Ba2ZrTiO6 in Fm-3m (+1.5% biaxial strain in the (001) plane, other dimensions held) was studied in LDA, where its hole mass (harmonic mean over directions) equals 1.145 m_e, its energy relative to the unstrained cell equals 7.990 meV/atom and its mean in-plane stress, positive in tension equals 6.199 GPa.

Within PBE0@PBE, MgCdSTe in R3m (+1% biaxial strain in the (11-20) plane, other dimensions held) is found to have a theoretical band gap of 2.05 eV.